Computed values

monoclinic zirconia, point defect Bi_Zr, charge 0, spin 1/2, about C1 symmetry, nucleus: Zr with 7 O at 2.05 to 2.28 Å, 3.95 Å from the atom with the most spin
functional: PBEsol on HSE06 geometries
remark: this charge is never the stable one
⁹¹Zr quadrupole coupling constant C_Q: -23.1 MHz
net spin within the atom's Voronoi cell: 0.008 electrons